When Y2ScAu3O6 (space group C2/m, no. 12) is calculated with MACE-MPA-0 (machine-learned potential), the bulk modulus is 115 GPa.

We ran optPBE-vdW on GaCl2I (space group C2/m, no. 12) (1.5 GPa) and found that its volume is 31.0 Å³/atom.